Simulation summary

We ran rev-vdW-DF2//r2SCAN+rVV10 on the reaction H(surface) + 1/2 Br2(g) → Br(surface) + 1/2 H2(g) on H-capped 4H-SiC(0001) with 6.1 H per nm² swapped for Br (one H on every top Si before exchange) (0.98 nm² cell) (remark: r2SCAN+rVV10 missed its lab check on metals; on the hexagonally stacked one of this polytype's two terraces) and found that its mean reaction energy (from zero up to this coverage) is -1.15 eV.

When the reaction OH(surface) + 1/2 Cl2(g) → Cl(surface) + 1/2 O2(g) + 1/2 H2(g) on GaN(10-10) with one OH on each top Ga and one H on each top N, after 2.0 OH per nm² are replaced by Cl (0.99 nm² cell) is calculated with HSE06//r2SCAN+rVV10 (remark: not checked against measurements), the mean reaction energy (from zero up to this coverage) is 1.11 eV.

We ran rev-vdW-DF2//r2SCAN+rVV10 on the reaction 1/2 F2(g) → F(surface) on initially clean Au(100) after adsorption of 5.9 F atoms per nm² (1.34 nm² cell) (remark: r2SCAN+rVV10 missed its lab check) and found that its mean reaction energy (from zero up to this coverage) is -1.87 eV and its mean reaction energy (from 3.0 per nm² up to this coverage) is -1.74 eV.

When the reaction H(g) → H(surface) on Ge(111):H (one H atop each top-layer Ge atom) at an added H coverage of 4.8 per nm² (1.25 nm² cell) is calculated with HSE06//r2SCAN+rVV10 (remark: r2SCAN+rVV10 missed its lab check on metals; a rebuilt layer, which a real surface needn't reach), the mean reaction energy (from zero up to this coverage) is -2.05 eV.

When the reaction 1/2 S2(g) → S(surface) on initially clean Rh(111) after adsorption of 8.0 S atoms per nm² (0.75 nm² cell) is calculated with r2SCAN+rVV10 (remark: this method missed its lab check; r2SCAN+rVV10's magnetism here may be an artefact), the mean reaction energy (from zero up to this coverage) is -2.71 eV and the mean reaction energy (from 5.4 per nm² up to this coverage) is -1.65 eV.